First-principles data

* gas-phase dissociative ionization e⁻ + Hf(NMe2)3(OH) → Hf(NMe2)3 + OH⁺ + 2 e⁻: PBE0-D3(BJ)//ωB97X-D3(BJ) (remark: not checked against measurements) thermodynamic threshold energy at 0 K 18.55 eV